Calculated properties

Compound; Case; Theory; Remark; Result
surface reaction CH2CHCO* + O* ⟶ CHCHCO* + OH* on the Ru(0001) slab; -; RPBE//rev-vdW-DF2; not checked against measurements; ΔE of reaction with adsorbates at infinite separation 0.37 eV
reaction between the adsorbates Ti(N(CH3)2)2Cl2 and AlCl2 that leaves Ti(N(CH3)2)2Cl and AlCl3 bound to the aluminum-terminated (110) face of gamma-TiAl; -; optB88-vdW//rev-vdW-DF2; this method puts whole depositions too far uphill; ΔE of reaction with adsorbates at infinite separation 0.08 eV
bare tungsten(110); "reaction HfCp(OMe)3 → C8H13HfO3* + H* (by C-H scission; HfCp(OMe)3 = (cyclopentadienyl)trimethoxohafnium) at a full inhibitor layer of (dimethylamino)trimethylsilane (bound by SiMe3(NMe2) → SiC5H14N* + ½ H2; 2.0 per nm²), less one molecule per cell,, cell footprint 1.48 nm²"; r²SCAN+rVV10; "not checked against measurements; other bonds change too"; ΔE_rxn (separated reactants → adsorbed products) -4.85 eV
amorphous SiOCN (hydrogen content 11 at.%, cell composition Si40O40N18C10H14); reaction Si-C + H2O → Si-OH + H-C of one molecule with one Si-C bond, lowest among the bonds of this kind examined; r²SCAN+rVV10; "this method missed its lab check on reaction energies; the glass is a bond-switching model"; net reaction energy E_rxn (reference: molecule in vacuum and empty glass matrix, negative values favorable) -3.13 eV
amorphous TiO2 surface with an OH density of 4.1 nm⁻²; "reaction Ru(tmm)(CO)3 → Ru(tmm)(CO)2* + CO (Ru(tmm)(CO)3 = tricarbonyl(trimethylenemethane)ruthenium) at a full inhibitor layer of aniline (bound by aniline + OH* → C6H6N* + H2O; 2.7 per nm²), cell footprint 1.46 nm²"; optB88-vdW//r²SCAN+rVV10; "not checked against measurements; one patch of a glass that a learned potential made"; "ΔE_rxn (separated reactants → adsorbed products) 0.24 eV; ΔE_rxn (separated reactants → separated products) 0.35 eV"
bare copper(111); "reaction Ru(chd)(CO)3 → RuC8H7O2* + H* + CO* (in which further bonds part too; Ru(chd)(CO)3 = tricarbonyl(1,3-cyclohexadiene)ruthenium), cell footprint 0.88 nm²"; RPBE//r²SCAN+rVV10; "not checked against measurements; other bonds change too"; ΔE_rxn (separated reactants → adsorbed products) 1.56 eV
hydroxylated monoclinic ZrO2(-111) with 4.5×10¹⁴ cm⁻² bridging OH groups; reaction O-H* + ZrCp(NMe2)3 → O-Zr(C5H5)(NMe2)2* + HNMe2 (first ligand exchange), cell cross-section 1.33 nm² parallel to the surface; ωB97M-V//r²SCAN+rVV10; not checked against measurements; "ΔE_rxn from the separated reactants to the separated products -2.47 eV; ΔE_rxn from the separated reactants to the separated products, at the most favourable site found -3.09 eV; pre-desorption reaction energy, from separated reactants to adsorbed products -2.75 eV; desorption energy of the volatile product 0.28 eV"
methylated amorphous SiO2 (a model of SiOCH), with 2.8 Si-CH3 and 1.4 OH per nm², carrying the product of O-H* + Ru(PhEt)(Et-chd) → O-Ru(PhEt)(Et-chd·H)*; reaction Ru(PhEt)(Et-chd·H)* + H2 → RuH(PhEt)* + Et-chd·H2, cell footprint 1.45 nm²; ωB97M-V//r²SCAN+rVV10; "not checked against measurements; one patch of a glass that a learned potential made; the slab may have a lower form"; "ΔE_rxn (separated reactants → adsorbed products) -1.16 eV; ΔE_rxn (separated reactants → separated products) 0.16 eV; ΔE_des (gaseous product) 1.32 eV"